cubic trimagnesium diarsenide (space group Ia$\bar{3}$), interstitial hydrogen, at the defect's most favorable μ limit | r²SCAN with HSE06 band edges | formation energy with Fermi level in mid gap 1.50 eV
ordered AlAs$_{0.5}$P$_{0.5}$ (space group P$\bar{4}$m2), arsenic-on-aluminum antisite, at the defect's most favorable μ limit | r²SCAN with HSE06 band edges | formation energy with Fermi level in mid gap 1.40 eV
lead titanium oxide (space group C2/c), thallium at the lead position, at the defect's most favorable μ limit | r²SCAN with HSE06 band edges | formation energy with Fermi level in mid gap 0.04 eV
Rb2Cd(SeO3)2 (space group R-3m), Cl on O's site, in the growth that favours it most | r²SCAN with HSE06 band edges | formation energy with Fermi level in mid gap 2.20 eV
Cu2Al2Te3Se (space group C2), F on Se's site, in the growth that favours it most | r²SCAN+rVV10 with HSE06 band edges | formation energy with Fermi level in mid gap 2.69 eV
BeGeAs$_2$ (space group I$\bar{4}$2d), native germanium interstitial, at the defect's most favorable μ limit | r²SCAN with HSE06 band edges | formation energy with Fermi level in mid gap 4.29 eV
BiScTe$_3$ (space group R3m), zirconium at the scandium position, at the defect's most favorable μ limit | r²SCAN+rVV10 with HSE06 band edges | formation energy with Fermi level in mid gap 0.52 eV
wurtzite MgSe (space group P63mc), Sc on Mg's site, in the growth that favours it most | r²SCAN+rVV10 with HSE06 band edges (remark: further charges may be stable) | formation energy with Fermi level in mid gap 0.14 eV